Compound	Space group	System	Method	Result
27R-carborundum	-	+1% uniaxial strain along [1-100]	MACE-MPA-0 (machine-learned potential)	strain energy Es 1.350 meV per atom; σ (uniaxial, tension positive) 4.107 GPa
ordered CdSe0.5Te0.5	P3m1, #156	+1.5% biaxial strain in the (0001) plane	PET-OMat-S (machine-learned potential)	strain energy Es 3.078 meV per atom; average in-plane stress (tensile positive) 0.979 GPa
intermetallic PdNi6Cu2Sn3	P-3m1, #164	-4.5% biaxial strain in the (0001) plane	PET-OMat-S (machine-learned potential)	strain energy Es 54.99 meV per atom; average in-plane stress (tensile positive) -14.56 GPa
ordered Mo0.25W0.75	Fm-3m, #225	-1% biaxial strain in the (001) plane	PBEsol	strain energy Es 6.536 meV per atom; average in-plane stress (tensile positive) -6.170 GPa
titanium monoarsenide (TiAs)	Fm-3m, #225	-1.5% biaxial strain in the (001) plane	PET-OMat-S (machine-learned potential)	strain energy Es 7.520 meV per atom; average in-plane stress (tensile positive) -4.772 GPa
barium metatitanate (BaTiO3)	C222_1, #20	+0.5% uniaxial strain along [001]	PET-OMat-S (machine-learned potential)	strain energy Es 0.243 meV per atom; σ (uniaxial, tension positive) 1.114 GPa
cubic strontium titanium trioxide	Pm-3m, #221	+2.4% biaxial strain in the (110) plane	RPBE	strain energy Es 14.40 meV per atom; average in-plane stress (tensile positive) 7.341 GPa
Hf2TiSe4Te2	P3m1, #156	+2.4% biaxial strain in the (0001) plane, other dimensions held	PBE+D3(BJ)	strain energy Es 8.818 meV per atom; average in-plane stress (tensile positive) 2.458 GPa
Cs4WTeO6	P3	+4.5% shear strain between [1-100] and [11-20]	PET-OMAD-S (machine-learned potential)	strain energy Es 0.574 meV per atom; tangential stress 0.202 GPa
ScSbGe2Te2	P4mm	+1% biaxial strain in the (001) plane	PBEsol	strain energy Es 1.653 meV per atom; average in-plane stress (tensile positive) 1.160 GPa
bismuth ruthenium oxide BiRuO3	R3c, #161	-1.2% uniaxial strain along [0001]	MACE-MPA-0 (machine-learned potential)	strain energy Es 0.410 meV per atom; σ (uniaxial, tension positive) -0.834 GPa
CdSnO3	R32	+1.5% biaxial strain in the (11-20) plane	PBE	strain energy Es 3.222 meV per atom; average in-plane stress (tensile positive) 2.629 GPa
diniobium pentoxide (Nb2O5)	Cmmm, #65	+1.2% uniaxial strain along [100]	PBE	strain energy Es 1.365 meV per atom; σ (uniaxial, tension positive) 2.571 GPa
Sn2Ge2SSe3	R-3m, #166	+2.4% biaxial strain in the (0001) plane, other dimensions held	PET-MAD-S 1.6 (machine-learned potential)	strain energy Es 10.27 meV per atom; average in-plane stress (tensile positive) 2.720 GPa
ordered Ge0.5Si0.5O2	Cmmm, #65	+0.8% biaxial strain in the (001) plane	SevenNet-l3i5 (machine-learned potential)	strain energy Es 1.432 meV per atom; average in-plane stress (tensile positive) 3.204 GPa
MoSiC2	P3m1, #156	+2.4% biaxial strain in the (0001) plane, other dimensions held	PET-OMat-S (machine-learned potential)	strain energy Es 16.71 meV per atom; average in-plane stress (tensile positive) 8.835 GPa
cobalt nickel germanide CoNiGe2	Pmc2_1, #26	-0.5% uniaxial strain along [010]	MACE-MPA-0 (machine-learned potential)	strain energy Es 0.093 meV per atom; σ (uniaxial, tension positive) -0.449 GPa
LiBO2	P21/c	-1.5% biaxial strain in the (001) plane, other dimensions held	PBEsol	strain energy Es 4.488 meV per atom; average in-plane stress (tensile positive) -4.587 GPa
InGa4P2Sb3	R3m, #160	+1.5% biaxial strain in the (0001) plane	PET-OMat-S (machine-learned potential)	strain energy Es 4.410 meV per atom; average in-plane stress (tensile positive) 1.650 GPa
zirconium(III) nitride (ZrN)	P6_3/mmc, #194	+1.5% uniaxial strain along [11-20], other dimensions held	CHGNet 0.3.0 (machine-learned potential)	strain energy Es 2.503 meV per atom; σ (uniaxial, tension positive) 3.986 GPa
magnesium zinc oxide Mg2ZnO3	P-3m1, #164	+2% biaxial strain in the (0001) plane	LDA	strain energy Es 8.382 meV per atom; average in-plane stress (tensile positive) 7.414 GPa
intermetallic AuCdSn2	P-3m1, #164	+3% biaxial strain in the (10-10) plane, other dimensions held	PET-OMat-S (machine-learned potential)	strain energy Es 13.00 meV per atom; average in-plane stress (tensile positive) 2.407 GPa
sodium silver oxide NaAgO2	C2/m, #12	+3% shear strain between [010] and [100]	vdW-DF-C09	strain energy Es 0.842 meV per atom; tangential stress 0.688 GPa
aluminum gallium nitride AlGa2N3	Imm2, #44	+0.5% biaxial strain in the (001) plane	PET-OMat-S (machine-learned potential)	strain energy Es 0.479 meV per atom; average in-plane stress (tensile positive) 1.335 GPa
intermetallic Co3Cu2	P-3m1, #164	+3.6% uniaxial strain along [0001]	MACE-MPA-0 (machine-learned potential)	strain energy Es 11.27 meV per atom; σ (uniaxial, tension positive) 8.623 GPa
ordered In0.4Ga0.6Sb	I-4m2, #119	+2.4% biaxial strain in the (001) plane	PET-OMat-S+D3(BJ) (machine-learned potential)	strain energy Es 6.166 meV per atom; average in-plane stress (tensile positive) 1.311 GPa
Ga4Te2SeS	P3m1, #156	-2.4% biaxial strain in the (0001) plane	PET-MAD-S 1.6+D3(BJ) (machine-learned potential)	strain energy Es 10.69 meV per atom; average in-plane stress (tensile positive) -2.762 GPa
Si3H	P-3m1, #164	+1% biaxial strain in the (0001) plane	rev-vdW-DF2	strain energy Es 2.036 meV per atom; average in-plane stress (tensile positive) 1.827 GPa
bismuth iron aluminum oxide Bi2FeAlO6	R3, #146	+1.6% biaxial strain in the (11-20) plane	MACE-MPA-0 (machine-learned potential)	strain energy Es 3.413 meV per atom; average in-plane stress (tensile positive) 2.671 GPa
GaAlAsSb	P3m1, #156	+2% biaxial strain in the (0001) plane, other dimensions held	MACE-MPA-0+D3(BJ) (machine-learned potential)	strain energy Es 9.478 meV per atom; average in-plane stress (tensile positive) 2.814 GPa
anhydrous lithium hydroxide (LiOH)	R3m, #160	-1.5% uniaxial strain along [0001]	PBE	strain energy Es 0.514 meV per atom; σ (uniaxial, tension positive) -1.407 GPa
indium gallium aluminum antimonide InGa4AlSb6	Cm, #8	+3% biaxial strain in the (001) plane	LDA	strain energy Es 14.75 meV per atom; average in-plane stress (tensile positive) 2.668 GPa